1. a-Si:H with C_H = 10 at.% (simulation cell: H12Si108), reaction Si-H + H2O → Si-OH + H2 of one molecule with one Si-H bond, at one 1.5 Å bond picked for a low transition state, with the attacked Si bonded to H at 1.50, Si at 2.32, Si at 2.37 and Si at 2.38 Å, and the leaving H to 1 Si, with the molecule beside it, before it reacts: r²SCAN+rVV10 (remark: a learned potential made the glass; other bonds change too) Si···H separation of the attacked centre and the leaving atom 1.50 Å, Si(attacked)–O(molecule) distance 4.33 Å, distance between the O of the molecule and the transferred H 0.98 Å, H(leaving)–H(transferred) distance 3.10 Å
2. Pd2Si (space group P-62m), Pd vacancy, the 3f Pd site: LAK + defect scattering theory (remark: not checked against measurements; the crystal distorts easily, so it may depend on the cell; may depend on the cell's size) direction-averaged residual resistivity per atomic percent in the dilute limit 12.0 μΩ cm per at.%
3. WCl5 on an a-InGaZnO4 surface with an OH density of 6.9 nm⁻², adsorbed as the whole molecule, 0.86 per square nanometre: HSE06-D3//r²SCAN+rVV10 (remark: not checked against measurements; one small patch, and a learned potential made the glass; the surface is metastable, as it has a lower form; a bond of the surface opens) adsorbate binding energy Eb (more negative = stronger binding) -3.49 eV
4. aqueous [Ba(OH)(H2O)7]⁺, distorted dodecahedral, singlet: ωB97M-V/SMD//B3LYP-D4 with no outer waters intrinsic atomic orbital partial charge on barium 1.84 e, average net charge per water ligand from IAO population analysis 0.00 e, IAO charge on the hydroxide ligand -0.83 e, q_IAO(most positive H) 0.423 e
5. cobalt monosilicide (CoSi) (space group P213), O bound to the Si vacancy, O coordination: 1 Si + 3 Co: r²SCAN Bader charge on O -1.30 e, V_Bader(O) 9.3 Å³
6. elementary step CHCHC* → CHC* + CH* on HfN(100) with mixed Hf/N termination: RPBE//rev-vdW-DF2 (remark: not checked against measurements; the program warned about an electronic state) reaction energy E_rxn, non-interacting separate adsorbates 0.89 eV
7. electron-induced ion-pair dissociation of gaseous Fe(CO)2 into CO⁺ and Fe(CO)⁻: r²SCAN-D4//ωB97X-D3(BJ) (remark: not checked against measurements) thermochemical threshold Eth(0 K) 14.48 eV
8. one Zn interstitial in FSG (SiOF) with 7% F, EF = Eg/2 above the VBM: r²SCAN (remark: not checked against measurements; the glass is a bond-switching model; no lower charge was tried) preferred charge state 0.00 e
9. bare AlN(10-10), ordered monolayer of the thiol C18H38S (R-SH → RS* + H*, R = octadecyl, H* on a surface anion), 2.59 molecules per nm², 2 per cell: rev-vdW-DF2 (remark: this kind of calculation missed its lab check; such changes were mostly too negative) work function change upon coating (vacuum level shift, no band bending) -0.70 eV
10. bare Ru(0001), band of the Ru-O stretch of O bonded to Mo and Ru (the lower in wavenumber of 2 such; one mode per cell) at the reacting site after the step MoO2Cl2 → MoO2Cl* + Cl*, 1.0 nm² cell: PBEsol (remark: not checked against measurements; the product may have lower forms) IR intensity per cell from the dynamic dipole normal to the surface 4.7 km/mol
11. free pair of neutral lithium and lutetium atoms, pair energy minus the sum of the isolated-atom energies, lowest state found: scalar-relativistic LDA (remark: not checked against measurements) pair potential V(r) at r = 0.9 Å 47.78 eV, pair potential V(r) at r = 1 Å 30.95 eV, pair potential V(r) at r = 1.1 Å 20.14 eV, pair potential V(r) at r = 1.2 Å 13.20 eV, pair potential V(r) at r = 1.3 Å 8.742 eV, pair potential V(r) at r = 1.4 Å 5.870 eV
12. CaF2(111), reaction CaCl* + F* → Ca vacancy + CaFCl(g) at a top Ca atom (originally bonded to 7 F), 1.52 nm² cell: rev-vdW-DF2//r²SCAN+rVV10 (remark: not checked against measurements) energy cost of releasing the etch product from the surface into the gas phase 5.86 eV
13. wurtzite GaN with Mg on 6.25% of the cation sites and compensating vacancies on 2.08% of the N sites, stress-free, one quasi-random Ga45Mg3N47 cell: HSE06 (remark: not checked against measurements) a-axis lattice constant 3.205 Å, c-axis lattice parameter 5.191 Å
14. ion-pair production of I⁻ and the loosely bound complex [GeH2]⁺ from GeH2I by electron impact in the gas phase: B2GP-PLYP-D3(BJ)//ωB97X-D3(BJ) (remark: not checked against measurements) thermochemical threshold Eth(0 K) 7.72 eV
15. 90° ferroelectric domain wall lying in the (011) plane of Pca2_1 HfO2 in the head-to-tail configuration, a twin that exchanges b and c, by the operation (a,c,-b): r²SCAN+rVV10 lav(Hf), domain interior 2.143 Å, mean bond length dav of Hf in the domain-wall layer 2.160 Å, Hf mean bond length (moving domain wall, transition state) 2.171 Å
16. amorphous 2:1:2 indium-gallium-zinc oxide, Zn atom (bonded to 6 O; 3.99 Å from the defect) at interstitial H (charge -1; as H on metal; nearest metals In at 1.8 Å, Zn at 1.8 Å, In at 3.0 Å, Zn at 3.1 Å and Zn at 3.2 Å): HSE06 on r²SCAN geometries (remark: such values missed their lab check; a learned potential made the glass; usually not the lowest form at this charge) ⁶⁷Zn NQCC (C_Q) -31.9 MHz